Simulation summary

CH3CHO(ads) → CH3CO(ads) + H(ads) on the Pt(111) surface by harmonic transition-state theory on RPBE//rev-vdW-DF2 (remark: the reactant is unbound in this method, so this means little) → log10 of the forward rate constant in s⁻¹ (200 °C) 13.0, log10 of the forward rate constant in s⁻¹ (300 °C) 13.1, log10 of the forward rate constant in s⁻¹ (400 °C) 13.1
In-Zn-O in the amorphous phase (In:Zn at. ratio 1:2), Zn atom (bonded to 4 O at 1.92 to 2.08 Å) (the lower in coupling of 2 such), defect-free, melt-quenched sample 3 by LAK on r2SCAN geometries (remark: such values missed their lab check; a learned potential made the glass) → quadrupole coupling C_Q of ⁶⁷Zn 24.5 MHz